## Ta4C2N [R-3m]
DFT-PBEsol results
atomic volume: 12.0 A^3/atom

## Ba4Zr3O10 [I4/mmm]
DFT-r2SCAN results
shear modulus μ: 77 GPa
Young's modulus of elasticity: 195 GPa

## tungsten dinitride (WN2) [P6422]
evGW0 results
theoretical bandgap energy: 1.66 eV

## LuPt2Si [Pnma], (101) facet
DFT-PBEsol results
WF: 3.42 eV

## In2SnTe [Cmcm]
DFT-HSE06 results
theoretical bandgap energy: 0.00 eV

## AlSiTe [R-3m]
G₀W₀@r²SCAN results
theoretical G0W0 band gap: 1.79 eV

## MgAl28O42 [P1], no spin
DFT-r2SCAN results
atomic volume: 8.7 A^3/atom

## ScAsTe [Pnma]
DFT-HSE06 results
theoretical smallest valence-to-conduction band separation at the same k-point: 0.58 eV
theoretical band gap with SOC: 0.47 eV

## ordered Hf0.5Ti0.5N [R-3m], (10-14) facet
DFT-r2SCAN results
remark: on (10−14), with the saddle 0.27 eV below the gas
r2SCAN E_act for surface dissociation of CO (gas-phase initial state): 0.00 eV

## Pd5TlSb3 [Cmcm], (130) facet
DFT-r2SCAN results
remark: perhaps lowered by a distortion
specific surface energy: 0.68 J/m²

## Sn4SI6 [C2/m], (201) facet
r²SCAN+rVV10 results
specific surface energy: 0.22 J/m²

## Sb4Se3S3 [Pmc21]
r²SCAN+rVV10 results
static relative permittivity ε_r screening a point charge: 60.3

## SrAg8In4 [I4/mmm], (112) facet
DFT-r2SCAN results
WF: 3.77 eV

## hafnium disulfide (HfS2) [P-3m1]
DFT-r2SCAN results
E_form: -1.80 eV atom⁻¹

## A15 Ti3Ir [Pm-3n]
r²SCAN+rVV10 results
total magnetic moment per atom: 0.09 Bohr magnetons per atom

## Sr3MnTi2O9 [P-3m1]
r²SCAN+U results
maximum local magnetic moment: 2.55 μB
μ_0M: 0.00 T
magnetic energy difference ΔE = E_other − E_FM (lowest-energy other order): -10 meV per magnetic atom